Within HSE06, Zr6RuIn2 (P-62m, No. 189) is found to have an electronic DOS in a window of about ±0.4 eV centered on the Fermi energy of 0.839 states/eV per atom, a Hill-averaged shear modulus G_H of 41.39 GPa, a Young's modulus (Voigt–Reuss–Hill average) of 109.7 GPa, an elastic stiffness coefficient c11 of 153.7 GPa, an elastic stiffness coefficient c12 of 94.57 GPa and an elastic stiffness coefficient c13 of 69.73 GPa. Within rev-vdW-DF2, TiAuAl2 (P4/mmm, No. 123) is found to have an electronic DOS in a window of about ±0.4 eV centered on the Fermi energy of 0.481 states/eV per atom. La4Cu8As5P (C2) was studied in r2SCAN (remark: doubtful: the cells may differ in a second way, such as a distortion that only some of them made, so their differences needn't come from the stated change), where its electronic DOS in a window of about ±0.4 eV centered on the Fermi energy equals 0.415 states/eV per atom and its energy relative to the composition-weighted average of La2Cu4P3 and La2Cu4As3 in their I-4m2 forms equals 1.249 meV atom⁻¹. A neutral vacancy on the Sc sublattice (V_Sc) in SrScAs (P4/nmm, No. 129) (periodic cell with 48 atoms) was studied in TM, where its electronic DOS in a window of about ±0.4 eV centered on the Fermi energy equals 0.893 states/eV per atom. Within r2SCAN, Ge on the Sb site (Ge_Sb) in Sr2Rh5Sb4 (Fmmm, No. 69) (sublattice concentration 1/12) (remark: doubtful: a reported test of magnetic order or of stability may not show what is said of it) is found to have an electronic DOS in a window of about ±0.4 eV centered on the Fermi energy of 0.489 states/eV per atom. Nb2VPt (P42/mmc, No. 131) was studied in SOGGA11, where its electronic DOS in a window of about ±0.4 eV centered on the Fermi energy equals 1.185 states/eV per atom and its largest local spin magnetic moment μ_spin equals 0.002 μB. MgCu2Zn10 (P-1, No. 2) was studied in OFR2, where its electronic DOS in a window of about ±0.4 eV centered on the Fermi energy equals 0.310 states/eV per atom. PdPt2F9 (P321, No. 150) was studied in r²SCAN-L, where its electronic DOS in a window of about ±0.4 eV centered on the Fermi energy equals 0.430 states/eV per atom. A neutral Y vacancy in Y2Pd6B (Fm-3m) (36-atom cell) was studied in r2SCAN, where its electronic DOS in a window of about ±0.4 eV centered on the Fermi energy equals 0.379 states/eV per atom. Within HSE06, a neutral Au-on-P antisite defect (Au_P) in Ba6PtAu2P (R3, No. 146) (periodic cell with 40 atoms) is found to have an electronic DOS in a window of about ±0.4 eV centered on the Fermi energy of 0.593 states/eV per atom. Within HSE06, Zr6NO (P-31c, No. 163) is found to have an electronic DOS in a window of about ±0.4 eV centered on the Fermi energy of 0.440 states/eV per atom. Within TM, β-polonium is found to have an electronic DOS in a window of about ±0.4 eV centered on the Fermi energy of 0.610 states/eV per atom. Within PBEsol, Al on the In site (Al_In) in indium monotelluride-II (sublattice concentration 1/16) is found to have an electronic DOS in a window of about ±0.4 eV centered on the Fermi energy of 0.429 states/eV per atom. Within PBEsol, BaPt2Al2 (Cmme) is found to have an electronic DOS in a window of about ±0.4 eV centered on the Fermi energy of 0.567 states/eV per atom. Within r2SCAN, a neutral vacancy on the N sublattice (V_N) (next to 3 Mo and 3 Ti) in HfTi2MoN4 (P-3m1, No. 164) (periodic cell with 32 atoms) is found to have an electronic DOS in a window of about ±0.4 eV centered on the Fermi energy of 0.517 states/eV per atom. La3ScO (Pm-3m, No. 221) was studied in r²SCAN+SOC, where its electronic DOS in a window of about ±0.4 eV centered on the Fermi energy equals 0.943 states/eV per atom. Within PBEsol, a neutral vacancy on the Ti sublattice (V_Ti) in Ti2TaNbC4 (R-3m, No. 166) (periodic cell with 32 atoms) is found to have an electronic DOS in a window of about ±0.4 eV centered on the Fermi energy of 0.266 states/eV per atom. V substituting for Ta in Ta2RhAl3 (P63/mmc) (1 in 12) was studied in r2SCAN, where its electronic DOS in a window of about ±0.4 eV centered on the Fermi energy equals 0.580 states/eV per atom. Fe5Sn (P2/m, No. 10) was studied in v2-sregTM, where its electronic DOS in a window of about ±0.4 eV centered on the Fermi energy equals 0.788 states/eV per atom, its spin polarisation near the Fermi level equals -27.86 % and its largest local spin magnetic moment μ_spin equals 2.509 μB. A neutral vacancy on the Nb sublattice (V_Nb) (5-fold site) in Hf2Nb2CN2 (Imm2, No. 44) (periodic cell with 35 atoms) was studied in HISS, where its electronic DOS in a window of about ±0.4 eV centered on the Fermi energy equals 0.327 states/eV per atom. NbIr (P4/mmm, No. 123) was studied in SCAN, where its electronic DOS in a window of about ±0.4 eV centered on the Fermi energy equals 0.770 states/eV per atom. P on the C site (P_C) (site 1 of 4) in ordered Hf0.875Ti0.125C (P4/mmm, No. 123) (sublattice concentration 1/16) was studied in rev-vdW-DF2, where its electronic DOS in a window of about ±0.4 eV centered on the Fermi energy equals 0.154 states/eV per atom. Within OFR2, anti-NiAs-type niobium nitride is found to have an electronic DOS in a window of about ±0.4 eV centered on the Fermi energy of 0.210 states/eV per atom. Within r2SCAN, Hf3ZrW4Ag4 (I4mm, No. 107) is found to have an electronic DOS in a window of about ±0.4 eV centered on the Fermi energy of 0.449 states/eV per atom and an energy relative to the composition-weighted average of HfWAg and ZrWAg in their P4/nmm forms of 2.037 meV atom⁻¹.